Crystal	Case	Method	Log10 of the forward rate constant in s⁻¹ (200 °C)	Log10 of the forward rate constant in s⁻¹ (300 °C)	Log10 of the forward rate constant in s⁻¹ (400 °C)	Log10 of the backward rate constant in s⁻¹ (300 °C, per site at unit coverages)	Log10 of the reaction probability per collision from the gas (300 °C, if the layer doesn't block it)
splitting of H₂* into 2 H* on Al₃Sc(111) terminated by both Al and Sc, with Cl precoverage of 8.6 per nm²	1.16 nm² cell	harmonic transition-state theory on RPBE//rev-vdW-DF2	0.8	2.3	3.3	3.7	-9.7